Task: estimate the LAK on r²SCAN geometries result for an O atom (bonded to 1 In, 1 Ga and 1 Zn; 2.98 Å from the defect) at an O vacancy (charge 0; the missing O was bonded to 2 In and 1 Ga; nearest metals Ga at 1.5 Å, In at 1.8 Å, In at 2.5 Å, Ga at 3.4 Å and Zn at 3.5 Å) in amorphous oxide with a metal composition of In:Ga:Zn = 3:1:2 (remark: such values missed their lab check; a learned potential made the glass).
Answer: ¹⁷O quadrupole coupling constant (C_Q) 4.79 MHz

Task: estimate the transition-state theory on rev-vdW-DF2//r²SCAN+rVV10 result for HfCl4 adsorbed on a full inhibitor layer of (3-aminopropyl)triethoxysilane (bound by APTES + H* → SiC7H18NO2* + C2H6O; 1.4 per nm²) on amorphous SiO₂ with 4.1×10¹⁴ OH/cm² (10 Pa gas pressure, 1.45 nm² cell) (remark: not checked against measurements; one patch of a glass that a learned potential made; the slab has a lower form; with estimated vibrations).
Answer: log10(θ) at adsorption-desorption equilibrium for the intact molecule, 250 °C, reactions ignored -7.7